Computed values

Q: What does DFT-PBEsol give for Sn₂Al₂GaRhSc₃ [Amm2]?
A: The frequency of the lowest Γ-point optical mode (negative values denote imaginary frequencies) is 102.1 cm^-1.

Q: What does OFR2 give for the neutral point defect V_Se (next to 6 Zr) in TiZrCSe [P6̄m2] (32-atom cell, μ_i = μ_i(pure element)) (remark: doubtful: it includes the strain energy of another functional's geometry)?
A: The formation energy E_f is 3.77 eV.

Q: What does DFT-r2SCAN give for the point defect Nb_Ta in Cu₂Ta [P6/mmm] (1 in every 12 substituted)?
A: The unit-cell parameter a is 4.240 Å, the lattice constant c is 2.595 Å, the average distance from the impurity site to the 14 nearest atoms is 2.748 Å and the relative change in volume per atom is 0.018 %.

Q: What does TM give for the (001) facet of marrite (PbAgAsS₃) (film thickness 10.8 Å) (remark: doubtful: it includes the strain energy of another functional's geometry)?
A: The specific surface energy is 0.32 J m⁻².

Task: estimate the SOGGA result for Cl substituting for O in Sn2OF5 [C2/m] (1 in 4).
Answer: calculated widest band gap in the vicinity of the Fermi level 1.674 eV and calculated occupied-unoccupied gap 0.000 eV

Q: What does DFT-r2SCAN give for PdPt₇Ge₃Si₅ [Pm]?
A: The average DOS within approximately ±0.4 eV of the Fermi level is 0.250 states/eV per atom.

Q: What does DFT-HSE06 give for a neutral O interstitial in La3Ru2Zn9 [C2/m] (28-atom cell)?
A: The average DOS within approximately ±0.4 eV of the Fermi level is 0.460 states/eV per atom.

Q: What does DFT-PBEsol give for a (101)-oriented Ga₅YLa₄ surface [P4/mmm] (film thickness 3.6 Å)?
A: The specific surface energy is 1.19 J m⁻².

Q: What does DFT-HSE06 give for a (100)-oriented CaRbCl₃ surface [P4/mbm] (film thickness 7.4 Å)?
A: The calculated energy gap is 6.29 eV.

Q: What does PBEsol+DMFT give for a slab cut parallel to the (0001) plane of Fe₆MgGe₄ (~13 Å thick, indexed on the ordered crystal's axes, outermost Ge replaced by Si)?
A: The calculated energy gap is 0.00 eV.

Q: What does GAM give for a (001)-oriented CuPd₃Fe surface [Cmcm] (film thickness 5.8 Å)?
A: The calculated energy gap is 0.00 eV.

Task: estimate the N12 result for AgCd₂Au₇ [Cm].
Answer: average volume per atom 17.7 Å3/atom

Q: What does DFT-r2SCAN give for a neutral Ca vacancy (site 1 of 3) in Ca5VO6 [C2/m] (36-atom cell, from the pure elements) (remark: not the ground state)?
A: The formation energy E_f is 3.10 eV.

Task: estimate the DFT-PBEsol result for the neutral point defect W_Rh (site 2 of 2) in Rh₂MoW [Pmm2] (32-atom cell, μ_i = μ_i(pure element)).
Answer: formation energy E_f 1.66 eV

Q: What does DFT-HSE06 give for In₂KRbSb₂H₂ [Pm]?
A: The average volume per atom is 30.2 Å3/atom.

Q: What does SevenNet-l3i5 (machine-learned potential) give for Ni₂Pd₃ [C2/c]?
A: The E_form is 0.04 eV/atom.